{"formula": "orthorhombic Ag3AsS4", "sg": "#31", "case": "under 1 GPa pressure", "xc": "PBEsol", "hole mass (harmonic mean over directions) [m_e]": 0.226}
{"formula": "distorted 1T-NbTe2", "case": "uniaxially strained by +1.5% along [010]", "experiment": "unstrained NbTe2 (C2/m): band gap = 0 eV (a metal, no gap)", "xc": "r²SCAN", "calculated band gap [eV]": 0.00}
{"formula": "monoclinic Pb3Se4", "sg": "#12", "case": "using the Sn3Se4 cell parameters", "xc": "r²SCAN", "mean distance to the nearest neighbour [Å]": 2.853, "mean distance from the Pb site to its 6 nearest neighbours [Å]": 2.928}
{"formula": "trigonal Sc9In3N2", "sg": "#164", "xc": "HISS", "volume [Å³/atom]": 19.3}